Simulation summary

Within PBEsol, V2SeS [C2/m] is found to have an energy of formation of -0.8 eV/atom.

Within vdW-DF-C09, titanium(IV) oxide-II (uniaxially strained by +1% along [001]) is found to have a lowest optical phonon at the zone centre (negative if imaginary) of 150.6 cm⁻¹.

Within PBE+D3(BJ), Hf₃Ta₂S₆Se₄ [P3m1] is found to have a density of states within about 0.4 eV of the Fermi level of 0.299 states/eV per atom.

Within r2SCAN, Hf₂ZrSnS₈ [P2/m] (biaxially strained by +3.6% in the (001) plane) (remark: doubtful: the gap is so narrow that the bands may be crossed or inverted) is found to have a calculated smallest direct gap of 0.456 eV.

Within PBE+D3(BJ), TaNb2VO10 [Pm] (+0.75% uniaxial strain along [100]) is found to have a volume of 12 Å³/atom.

Pt₃Cu [Pmmm] (+2.4% strain along [001], no Poisson relaxation) was studied in PBE, where its density of states within about 0.2 eV of the Fermi level equals 1.450 states/eV per atom, its mean Fermi velocity equals 2.601 10⁵ m/s and its energy relative to the unstrained cell equals 6.864 meV/atom.

Within LDA, CuPt-ordered GaP₀.₅As₀.₅ [R3m] is found to have a volume of 21 Å³/atom.

Within HSE06@PBE, Cd₂ZnTe₃ [Cm] (uniaxially strained by +1% along [001]) is found to have a calculated smallest direct gap of 1.280 eV.

Sc₂InAlN₄ [P2/m] (biaxially strained by -0.5% in the (001) plane) was studied in HSE06, where its calculated smallest direct gap equals 2.692 eV.

ThZr₂O₆ [C2/m] (keeping the ThTi₂O₆ lattice) was studied in PBEsol, where its static permittivity equals 15.

Eu₂Cr₂MoSi₄ [P2₁/c] was studied in PBE+U, where its largest spin moment on one atom equals 6.680 μB.

Within PBE, LaNiAg [P-62m] is found to have a lowest optical phonon at the zone centre (negative if imaginary) of 77.42 cm⁻¹.

FeRhPtAl [Pmmm] (at 3 GPa) was studied in PBEsol, where its volume equals 13 Å³/atom.

Sr₂BiH [P4/mmm] was studied in PBE (remark: doubtful: differences from other cells or methods may come from unequal k-meshes, smearings or other settings), where its bulk modulus equals 29 GPa.

TeSe₅ [P1] (-3% strain along [001], no Poisson relaxation) was studied in GW (G₀W₀@PBE), where its calculated band gap equals 0.7 eV.

Ca₂ZrTiO₆ [Fm3̄m] was studied in PBEsol, where its calculated band gap equals 2.5 eV.